First-principles data

| Formula | Case | Theory | Remark | Result |
|---|---|---|---|---|
| MoO(ads) on Mo(111) | - | r2SCAN+rVV10//rev-vdW-DF2 | the same calculation in rev-vdW-DF2 missed its lab check | formation energy (against Mo(s), H2O(g) and H2(g)) -1.36 eV |
| Rh(C2H4)2Cp adsorbed on Rh(111) precovered with 1.3 (Cp) per nm² | 1.57 nm² cell | r2SCAN+rVV10//rev-vdW-DF2 | the same calculation in rev-vdW-DF2 missed its lab check on clean surfaces; the slab's lower magnetic state isn't used | formation energy (against Rh(C2H4)2Cp(g)) -1.44 eV; change in adsorption energy from the clean surface (positive if weaker) 0.33 eV |
| Me-amd adsorbed on Ru(10-11) | Me-amd: N,N'-dimethylacetamidinate | rev-vdW-DF2 | this method missed its lab check | formation energy (against CH4(g), NH3(g) and H2(g)) 2.00 eV |
| SiIOH on Si-terminated tetragonal WSi₂(112) | - | r2SCAN+rVV10//rev-vdW-DF2 | the same calculation in rev-vdW-DF2 missed its lab check | formation energy (against H2O(g), SiH4(g), HI(g) and H2(g)) -2.54 eV |
| interstitial molecular O₂ in low-density amorphous InGaZnO₄ (ρ = 5.24 g/cm³) | site: beside a void, form at q = 0: triplet O₂, metal bonds: none on either O, EC − EF = 0 eV, reference: O₂(g) | HISS | a learned potential made the glass; not checked against measurements, and a related check on crystals missed; without dispersion; one site in one model | formation energy (charge 0) -0.03 eV |
| Al(C₂H₅)₃Cl on Al-terminated θ-CuAl₂(001) | - | optB88-vdW//rev-vdW-DF2 | the same calculation in rev-vdW-DF2 missed its lab check | formation energy (against Al(s), CH4(g), HCl(g) and H2(g)) 1.21 eV |
| SiHCl on the silicon-terminated PtSi(011) surface, Miller index referred to axes b < a < c | - | rev-vdW-DF2 | this method missed its lab check | formation energy (against SiH4(g), HCl(g) and H2(g)) -1.42 eV |
| adsorbed acetylacetonato complex CuO(acac) on Cu(111) | acac: acetylacetonate | rev-vdW-DF2 | this method missed its lab check | formation energy (against Cu(s), CH4(g), H2O(g) and H2(g)) 5.74 eV |
| interstitially incorporated O₂ molecule in amorphous indium-gallium oxide (In:Ga molar ratio of 2:1) | at a site beside a void where it rests at charge 0 as a triplet O2 molecule, with O bonded to In at 2.40 Å, and O bonded to In at 2.63 Å, Fermi level at the conduction band minimum, against O2 gas | DD-PBE0 | a learned potential made the glass; not checked against measurements, and a related check on crystals missed; without dispersion; one site in one model | formation energy (charge 0) 1.52 eV; formation energy (charge -1) -0.16 eV; formation energy (charge -2) -0.73 eV |
| N on O's site in amorphous In-Ga-Zn oxide (In:Ga:Zn = 1:3:2) | at an O site originally bonded to Ga at 1.89 Å, Zn at 1.99 Å, Zn at 1.99 Å, Zn at 2.00 Å, Fermi level at the conduction band minimum, against ½N2 and ½O2 | HISS | a learned potential made the glass; not checked against measurements, and a related check on crystals missed; a single hole may be bound too weakly; one site in one model | formation energy (charge 0) 5.24 eV |
| Ni(EtCp) adsorbed on Ni(111) | - | rev-vdW-DF2 | this method missed its lab check | formation energy (against Ni(s), CH4(g) and H2(g)) 6.12 eV |
| SiBr₂I/HfSi(210) (Si termination, lattice parameters b < c < a) | - | optB88-vdW//rev-vdW-DF2 | the same calculation in rev-vdW-DF2 missed its lab check | formation energy (against HBr(g), SiH4(g), HI(g) and H2(g)) -4.70 eV |
| atomic Co adsorbed on Co(0001) | - | RPBE//rev-vdW-DF2 | the same calculation in rev-vdW-DF2 missed its lab check | formation energy (against Co(s)) 0.94 eV |
| interstitial oxygen near the interface between amorphous HfO₂ and the underlying amorphous InGaZn₄O₇ | 3.3 Å into the amorphous InGaZn4O7 from interface 1, bonded to 1 O + 2 Zn at charge 0, bonded to 1 Hf + 3 Zn at charge -2, Fermi level at the VBM of amorphous InGaZn4O7, against O2 molecules | HSE06 | one site in one model; includes a wider rearrangement of the stack; the defect moves or rebonds away from this site; not converged with the cell's size; its depth differs with its charge; not checked against measurements | formation energy (charge -2) 3.99 eV |
| AlBrCl adsorbed on the Al/Sc termination of Al₃Sc(111) | - | rev-vdW-DF2 | this method missed its lab check | formation energy (against Al(s), HBr(g), HCl(g) and H2(g)) -3.33 eV |
| CHCN on (010)-oriented NiSi with a mixed Ni/Si terminating layer (crystal axes chosen so that b < a < c) | - | r2SCAN+rVV10//rev-vdW-DF2 | the same calculation in rev-vdW-DF2 missed its lab check | formation energy (against CH4(g), NH3(g) and H2(g)) 3.30 eV |
| Al(N(CH3)3) adsorbed on Al-terminated RuAl(100) | - | RPBE//rev-vdW-DF2 | the same calculation in rev-vdW-DF2 missed its lab check | formation energy (against Al(s), CH4(g), NH3(g) and H2(g)) 3.86 eV |
| Nb(CH₃O)₄/NbSi₂(101̄2) (Si-terminated) | - | rev-vdW-DF2 | this method missed its lab check; some starts fell apart, so it may be short-lived | formation energy (against Nb(s), CH4(g), H2O(g) and H2(g)) -0.20 eV |
| F interstitial in amorphous In-Ga-O (In:Ga = 1:5) | fluoride site at q = -1, bond lengths F–Ga 1.96 Å and F–In 2.22 Å, EF at the CBM, referenced to ½F₂ | DD-PBE0 | a learned potential made the glass; not checked against measurements; one site in one model | formation energy (charge -1) -3.66 eV |
| TaH adsorbed on N-terminated ε-TaN(10-11) | - | rev-vdW-DF2 | this method missed its lab check | formation energy (against Ta(s) and H2(g)) 0.47 eV |
| F_i defect in amorphous In-Ga-Zn oxide, cation ratio In:Ga:Zn = 2:3:1 | fluoride when the charge is -1, F bridging Ga, Zn and Zn at 1.91, 2.02 and 2.05 Å respectively, Fermi level at the CB minimum, chemical potential set by ½F₂ | HSE06 (relaxed in HSE06) | a learned potential made the glass; not checked against measurements; one site in one model; the glass itself moved as HSE06 relaxed it | formation energy (charge -1) -3.38 eV |
| near-interface O vacancy in the nitrided SiO₂/4H-SiC system on the polar (0001) and (000-1) faces | 1.5 Å into the amorphous SiO2 from interface 2, the C face, (000-1), of 4H-SiC against nitrided SiO2, at a site bonded to 2 Si, Fermi level at the VBM of 4H-SiC, against O2 molecules | HISS | one site in one model; not checked against measurements | formation energy (charge +2) 4.33 eV; formation energy (charge +1) 5.38 eV; formation energy (charge 0) 6.09 eV |
| SiH₂CH₃ adsorbate on Ru/Si-terminated RuSi(110) in the CsCl structure | - | optB88-vdW//rev-vdW-DF2 | the same calculation in rev-vdW-DF2 missed its lab check | formation energy (against CH4(g), SiH4(g) and H2(g)) -1.04 eV |
| CHCHCHCC/β-Mo₂N(001) (mixed Mo/N termination) | - | optB88-vdW//rev-vdW-DF2 | the same calculation in rev-vdW-DF2 missed its lab check | formation energy (against CH4(g) and H2(g)) 4.55 eV |